When the (0001) surface plane of hexagonal Pt$_{2}$Sn$_{3}$ (P6$_{3}$/mmc, No. 194) (13.0-Å-thick slab) is calculated with PW91, the vacuum work function is 3.8 eV.